{"formula": "Ru", "sg": "P63/mmc", "case": "jump of one solute Nb atom into a neighboring Ru vacancy, 2.64 Å jump with fractional vector 0.33, 0.67, 0.5", "xc": "DFT-r2SCAN", "remark": "not checked against measurements", "migration energy Em [eV]": 1.00}